DFT results

Calculations on the first intermediate species in the mechanism by which HF₂⁻ splits the Mo–O linkage of MoO₂(OH)–OMoO₂OH (a molecular cluster model of MoO₃) in water (1 further explicit water, etchant at 1 mol/L, a path on which the metal first binds the new group; at this point: with the bond whole and a new group other than water on the metal) with ωB97M-V/SMD//B3LYP-D4 yield a bond order (Wiberg) of the Mo–O linkage to the departing fragment of 0.73, an IAO atomic charge at the Mo centre of 1.92 e, a q_IAO(leaving O) of -0.81 e and a bond order (Wiberg) of the new Mo–F linkage of 0.56.
Calculations on the first transition state for Mo-O bond cleavage by HF with H₃O⁺ in the MoO₃ cluster model MoO₂(OH)-OMoO₂OH in water (3 further explicit waters, etchant at 1 mol/L, its parts already together, a path on which the metal first binds the new group; at this point: Mo-F forms) with ωB97M-V/SMD//B3LYP-D4 yield a bond order (Wiberg) of the Mo–O linkage to the departing fragment of 0.78, an IAO atomic charge at the Mo centre of 1.94 e and a q_IAO(leaving O) of -0.77 e.
Calculations on TS2 of the aqueous MoO₂(OH)-OMoO₂OH + F⁻ reaction (Mo–O cleavage, cluster model of MoO₃) (1 further explicit water, etchant at 1 mol/L, a path on which the metal first binds the new group; at this point: Mo-O breaks and 2 H transfers) with ωB97M-V/SMD//B3LYP-D4 yield a bond order (Wiberg) of the Mo–O linkage to the departing fragment of 0.14, an IAO atomic charge at the Mo centre of 1.93 e and a q_IAO(leaving O) of -0.78 e.